Au2GaAl3 (space group R3m)
functional: DFT (r2SCAN)
theoretical bandgap: 0.0 eV

Na2CuP (space group No. 63)
functional: DD-r2SCANH with spin-orbit coupling
theoretical bandgap: 1.4 eV

Na3Au3As2 (space group No. 166)
functional: hybrid DFT (HSE06)
theoretical bandgap: 0.1 eV

MnBe2Al2 (space group P-1)
functional: DFT (r2SCAN)
theoretical bandgap: 0.0 eV

K3PS3 (space group No. 160)
functional: hybrid DFT (HSE06)
theoretical bandgap: 3.7 eV

KNbSe2 (space group No. 187)
functional: r2SCAN+rVV10
theoretical bandgap: 0.8 eV

Cd3In2Te6 (space group No. 146)
functional: hybrid DFT (HSE06)
theoretical bandgap: 1.4 eV
experiment: Cd3In2Te6 (phase not stated): band gap = 1.3 eV (single crystal)

RbLiO (space group No. 62)
functional: DD-r2SCANH with spin-orbit coupling
theoretical bandgap: 5.6 eV

YPtGa (space group No. 62)
functional: DFT (r2SCAN)
theoretical bandgap: 0.0 eV

NaLi4InO4 (space group P2/m), start: r²SCAN
functional: GW (G0W0@r2SCAN)
theoretical bandgap: 5.7 eV

D024 HfPt3 (space group P63/mmc)
functional: DFT (r2SCAN)
theoretical bandgap: 0.0 eV

RbSeO2F (space group No. 9)
functional: GW (G0W0@r2SCAN)
theoretical bandgap: 6.0 eV